At the DFT-r2SCAN level, Mo6HTe8 (R-3) shows a formation energy per atom of -0.30 eV/atom.
According to DFT-r2SCAN, Mg<sub>2</sub>PtGa<sub>3</sub> (Cmcm) has a formation energy per atom of -0.40 eV/atom.